Simulation summary

Task: estimate the r2SCAN result for BaCaV2O7 (space group Pnma).
Answer: ε_∞ 3.44, ε_ionic 9.23, refraction index 1.86, Δn 0.051, sub-gap reflectivity R 0.090 and electronic contribution to the polarizability 17.8 Å³ per formula unit

Q: What does HSE06+SOC give for holes in triclinic CaAg4F6 (space group P1) (remark: The holes are so heavy that they may hop rather than move in bands, which the calculation assumes)?
A: The thermopower S with 1e+18 carriers/cm³ at 600 K is 815 μV/K, the thermopower S with 1e+19 carriers/cm³ at 600 K is 617 μV/K, the thermopower S with 1e+20 carriers/cm³ at 600 K is 418 μV/K and the thermopower S with 1e+21 carriers/cm³ at 600 K is 218 μV/K.

Q: What does HSE06+SOC give for holes in zinc-blende GeSi?
A: The thermopower S with 1e+18 carriers/cm³ at 900 K is 584 μV/K, the thermopower S with 1e+19 carriers/cm³ at 900 K is 420 μV/K, the thermopower S with 1e+20 carriers/cm³ at 900 K is 234 μV/K and the thermopower S with 1e+21 carriers/cm³ at 900 K is 89 μV/K.

Task: estimate the r2SCAN result for rhombohedral tricalcium tellurate (space group R-3) (absolute temperature 300 K).
Answer: frequency at 50% cumulative lattice thermal conductivity for 100 nm grains 80 1/cm and frequency at 90% cumulative lattice thermal conductivity for 100 nm grains 280 1/cm

Task: estimate the r2SCAN result for chlorothionite K2Cu(SO4)Cl2.
Answer: root-mean-square displacement of oxygen atoms along a at 298 K 0.147 angstrom, b-axis RMS displacement of O at 298 K 0.169 angstrom and rms displacement of O along c at 298 K 0.147 angstrom

Q: What does r²SCAN+U give for trigonal BaFeRhO6 (space group P312) (absolute temperature 300 K)?
A: The phononic part of the thermal conductivity for heat flow along the crystallographic a axis is 7.0 W/m-K, the lattice contribution to the b-axis thermal conductivity is 7.0 W/m-K and the κ_lat (c axis) is 3.1 W/m-K.

Task: estimate the r2SCAN result for orthorhombic Ca3In2O6 (space group Pmc2_1) (remark: signs depend on the cell's orientation).
Answer: bare electronic contribution to r33 -0.21 pm/V, bare electronic contribution to r13 0.02 pm/V, bare electronic contribution to r23 0.02 pm/V, bare electronic contribution to r42 0.02 pm/V and bare electronic contribution to r51 0.02 pm/V

Task: estimate the r2SCAN result for ε-diiron nitride (space group P-31m).
Answer: average on-site force constant of Fe 150 N/m and average on-site force constant of N 194 N/m